Calculated properties

When the reaction Ir(EtCp)(cod)* + O* → Ir(cyclo[C(CHCH3)CHCHCHCH])(cod)* + OH* on Ir(211) precovered with 7.7 O per nm² (1.82 nm² cell, cod: 1,5-cyclooctadiene) is calculated with r²SCAN+rVV10//rev-vdW-DF2 (remark: the same calculation in rev-vdW-DF2 missed its lab check on clean surfaces' barriers; the clean surface was searched harder than the layer; it binds differently on the clean surface; the clean surface's cell may differ in width), the ΔE$_a$,app (covered − clean), with gas-phase reference states is 2.59 eV. We ran optB88-vdW//rev-vdW-DF2 on the reaction Ti(N(CH3)2)2Cl2* → Ti(N(CH3)2)Cl2* + N(CH3)2* on Si-terminated C54-TiSi2(111) precovered with 7.3 CH3 per nm² (1.36 nm² cell) (remark: the same calculation in rev-vdW-DF2 missed its lab check on clean surfaces' barriers; the layer has a lower arrangement that the search missed; the surface itself rearranges; counts from the reactant's rearranged layer; the top may be too high, as its layer is in a higher form than the reactant's; may include a further rebuilding of the surface; a lower path, on which other bonds change too, may exist; it binds differently on the clean surface) and found that its ΔE$_a$,app (covered − clean), with gas-phase reference states is 4.16 eV. We ran r²SCAN+rVV10//rev-vdW-DF2 on the reaction Ni(CH2CHCH2)(Cp)* → Ni(cyclo[CCHCHCHCH])(CH2CHCH2)* + H* on Ni/Si-terminated NiSi(111) precovered with 2.6 N(CH3)2 per nm² (1.16 nm² cell) (remark: the same calculation in rev-vdW-DF2 missed its lab check on clean surfaces' barriers; the barrier may be too high, as the path starts above the reactants' lowest state; the layer rearranges into a higher form than its reference, and a lower one may exist; it binds differently on the clean surface) and found that its ΔE$_a$,app (covered − clean), with gas-phase reference states is 0.57 eV. When Si$_2$Cl$_6$* → SiCl$_2$SiCl$_3$* + Cl* on Br-precovered, Si-terminated Mo$_3$Si(110) (5.9 Br/nm²) (1.35 nm² cell) is calculated with optB88-vdW//rev-vdW-DF2 (remark: the same calculation in rev-vdW-DF2 missed its lab check on clean surfaces' barriers; DFT didn't follow the whole path; it binds differently on the clean surface; the clean surface's value is doubtful), the ΔE$_a$,app (covered − clean), with gas-phase reference states is 1.33 eV.